With r2SCAN, we obtain for a (010)-oriented surface of Sr<sub>3</sub>NiCu<sub>2</sub> in Cmcm (non-spin-polarized) a surface energy per unit area of 0.33 J m-2.